Simulation summary

Cs3LiSi16Sr6 (space group #122), (112)-oriented surface by r²SCAN -> surface energy 0.4 J/m²